Calculated properties

Within r2SCAN+rVV10, CoIr3Sb4S4 in #146 is found to have a cell volume per atom of 18.0 Å³/atom.
Within DFT-r2SCAN, Ag2TeF6 in #162 (remark: doubtful: it relaxed to a cell whose proportions differ from the given one's by over 8%; without LO-TO splitting) is found to have a highest phonon wavenumber at q = 0 (without LO–TO splitting) of 493 cm-1.
LaTi2MgC in #123 was studied in DFT-PBEsol, where its bulk modulus B equals 92 GPa.
Within DFT-PBEsol, CdHgSnGeAs4 in #82 is found to have a bulk modulus B of 57 GPa.
RbBe2F5 in #5 (under +4.5% shear between [001] and [010]) was studied in DFT-r2SCAN (remark: without LO-TO splitting), where its highest phonon wavenumber at q = 0 (without LO–TO splitting) equals 971 cm-1.
Cd2Mg2S3Se in Pmm2 (at 3 GPa) was studied in DFT-PBEsol, where its cell volume per atom equals 23.3 Å³/atom.
K2CaHfS4 in #10 was studied in sX-LDA, where its cell volume per atom equals 23.3 Å³/atom.
BaCuAlSi2 in I-4m2 (+1.6% uniaxial strain along [001]) was studied in DFT-r2SCAN (remark: without LO-TO splitting), where its highest phonon wavenumber at q = 0 (without LO–TO splitting) equals 342 cm-1.